The Re_Pd defect (site 1 of 2) in D022 TaPd3 (I4/mmm) (1 of 27 replaced) was studied in r2SCAN+SOC, where its substitutional energy equals 1.6 eV.